Simulation summary

α-cristobalite SiO2(101) with 4.9 single silanols per nm², band of the O-H stretch of hydrogen-bonded OH bonded to Si (the 3rd highest in wavenumber of 3 such; one mode per cell) at the reacting site after the step O-SiMe3* + Sn(NMe2)4 → O-Sn(NMe2)3* + SiMe3(NMe2) (earlier: SiMe3(NMe2) binds at O-H and loses NMe2 as HNMe2), 1.6 nm² cell by rev-vdW-DF2 (remark: the product may have lower forms) → average length of the stretching bonds 1.021 Å